compound  symmetry  theory  result
Pb3SSeTe  #156  PBEsol  orientationally averaged effective hole mass (harmonic average) 0.524 m0
Cs3AuC4N4  R3c  PBEsol  formation energy from the elements -0.15 eV atom⁻¹